amorphous SiO<sub>2</sub> with a free OH density of 1.4 nm⁻², etch step (*O)3SiF + HF(g) → (*O)2SiF2 + *OH (HF breaking the Si-O back bond, with a neighbouring group of the surface as the proton's relay), at the Si atom initially bonded to one F (1.58 Å) and three O (1.62, 1.64, 1.66 Å), 1.62 Å bond cleaved, 1.45 nm² surface cell; rev-vdW-DF2//r2SCAN+rVV10 (remark: r2SCAN+rVV10 missed its lab check on barriers; one patch of a glass that a learned potential made; one site of one small amorphous model; the surface is metastable, as it has a lower form); activation energy E<sub>a</sub> with respect to the adsorbed reactant state 1.59 eV; transition-state energy relative to the separated reactants 1.21 eV; backward barrier 2.20 eV
otherwise H-passivated Si(111) surface, reaction Cl* + H* → HCl(g) (recombinative desorption) at two neighbouring top atoms (Si-Cl and Si-H), 1.15 nm² simulation cell; RPBE//r2SCAN+rVV10 (remark: r2SCAN+rVV10 missed its lab check on barriers; the saddle may be that of another motion); forward reaction barrier, E<sub>a</sub>,fwd 2.90 eV; reverse barrier from the adsorbed products 0.02 eV; E<sub>a</sub>,overall incl. desorption (largest energy increase from any state to a later one) 2.90 eV